Simulation summary

Pt₄Fe (space group #87), (100) surface, 6.1 Å film by r2SCAN -> average nearest-neighbor distance 2.645 Å, slab thickness between the outermost nuclei 5.183 Å, shortest interatomic contact 2.631 Å
Al₁₀Cu₂Mo₃W (space group #65), neutral W_{Mo} (next to 12 Al), 32-atom cell, from the pure elements by optB88-vdW (remark: doubtful: it includes the strain energy of another functional's geometry) -> E_form 0.52 eV
Sr₄N₂HBr (space group #166), neutral Vac_{H}, 32-atom cell by r2SCAN -> total spin magnetic moment of the cell 1 Bohr magnetons, maximum site-projected spin moment 0.027 Bohr magnetons
Te (space group #221), (001) surface, 9.5 Å film by r2SCAN+D3(BJ)+SOC -> electronic density of states near the Fermi level (within about 0.2 eV) 0.610 states/eV per atom